GeTiO4 in Cmmm, on the lattice of GeSiO4 | DFT-LDA | calculated smallest valence-to-conduction band gap at the same k-point 1.500 eV
orthorhombic ordered W0.75Mo0.25Se1.5Te0.5 in Pmm2 | HSE06@PBE | calculated smallest valence-to-conduction band gap at the same k-point 1.376 eV